DFT results

| compound | space group | functional | formation energy [eV/atom] |
|---|---|---|---|
| Lu-In compound LuIn2 | P6/mmm | r²SCAN | -0.42 |